DFT results

| Compound | Symmetry | System | Functional | Remark | Result |
|---|---|---|---|---|---|
| SnLa₆SiC₂ | Fm-3m, no. 225 | - | r2SCAN | - | density of states N(E) averaged over approximately EF ± 0.4 eV 0.507 states/eV per atom; Γ-point frequency of the computational cell's topmost phonon branch 399.4 cm^-1 |
| BaMgSiSn₂ | I-4m2, no. 119 | on the lattice of BaMgGaSn2 | SevenNet-0 (machine-learned potential) | - | min. optical phonon freq. at Γ (imag. as negative) -33.58 cm^-1 |
| ZnCdBeS₃ | Cm, no. 8 | - | PBEsol | - | static dielectric constant 9 |
| NiCo₂Pt₆Mg₃ | C2/m, no. 12 | - | HSE06 | doubtful: the cell isn't fully relaxed | density of states N(E) averaged over approximately EF ± 0.4 eV 0.255 states/eV per atom; spin polarization near EF -17.80 %; largest single-site spin moment (m_max) 2.572 μ_B; alloy formation enthalpy from the Cmmm parent compounds MgPt₂Ni and MgPt₂Co -7.040 meV/atom |